{"compound": "activated complex in the gas-phase protolytic reaction MoI₄ + (CH₃)₃CNH₂ → Mo((CH₃)₃CNH)I3 + HI", "system": "triplet PES", "method": "ωB97X-D3(BJ)", "r_H–I (forming bond) [Å]": 1.84, "Mayer bond index for the forming H-I bond": 0.72}
{"compound": "C on O's site with added H near the interface of amorphous Al2O3 on amorphous InGaZnO4", "system": "3.5 Å into the amorphous InGaZnO4 from interface 2", "method": "TASK", "remark": "one site in one model; the glass itself may hold the carrier; the passivant doesn't stay bonded at the defect; includes a wider rearrangement of the stack; an unsure charge correction; the same calculation in HSE06 missed its lab check", "ε(+5/+1) − E_VBM, a-InGaZnO₄ [eV]": 1.83}
{"compound": "TS2 (Ge–Si hydrolysis by H2O, SiGe model cluster Ge(OH)F₂-SiH₃, aqueous phase)", "system": "3 further explicit waters, in pure water, associative path; at this point: Ge-Si breaks and H transfer", "method": "B3LYP-D4/C-PCM", "Ge–Si distance to the leaving group [Å]": 2.663, "imaginary-mode frequency ν_i (magnitude) [cm⁻¹]": 1180}
{"compound": "aqueous dissociation ([Hf(C₂O₄)(H₂O)₆]^2+ = [Hf(C₂O₄)(OH)(H₂O)₄]^+ + H₂O + H^+)", "system": "ligand, in any protonation state: oxalate", "method": "PBE0-D3(BJ)/SMD//B3LYP-D4 with no outer waters and a literature proton hydration energy", "remark": "the same calculation in ωB97M-V/SMD missed its lab check; the method's mean absolute error on like measurements is 4.1 log units", "ionisation constant pKa at 25 °C": -3.9}
{"compound": "B_C + H near the 4H-SiC/SiO₂ interface (polar faces)", "system": "distance from interface 1 3.8 Å, within 4H-SiC, (0001) Si-face in contact with SiO₂", "method": "r²SCAN", "remark": "one site in one model; one charge is only metastable; the same calculation in HSE06 missed its lab check", "E_t − E_v (0/-1), 4H-SiC [eV]": 2.98}
{"compound": "bare Ag(111)", "system": "Cl atom (bonded to 3 Ag of the surface) of the adsorbed product of the step MoO2Cl2 → MoO2Cl* + Cl*, coverage 0.87 per nm²", "method": "RPBE ΔSCF on r2SCAN+rVV10 geometries", "remark": "not checked against measurements; the product may have lower forms", "ΔBE(Cl 2p3/2) vs. Cl bonded to Mo in MoO₂Cl₂(g) (adsorbate-free surface work function Φ added) [eV]": -4.50}
{"compound": "gas-phase dissociative ionization e⁻ + Sb(SiMe3)Cl2 → Sb(SiMe3)Cl⁺ (rearranged) + Cl + 2 e⁻", "method": "ωB97M-V//ωB97X-D3(BJ)", "remark": "not checked against measurements", "thermochemical onset at 0 K [eV]": 10.58}
{"compound": "atomic Ir incorporated interstitially in a-C:H ([H] = 36 at.%)", "system": "charge q = -1, E_F − E_VBM = E_g/2, mean of the per-cell minimum-energy sites", "method": "PBEsol on r2SCAN geometries", "remark": "not checked against measurements; the glass is a bond-switching model; charge or spin leaves the guest in some cells", "incorporation energy with respect to bulk Ir [eV]": 2.29, "formation energy with μ_Ir set to the energy of an isolated Ir atom [eV]": -6.09}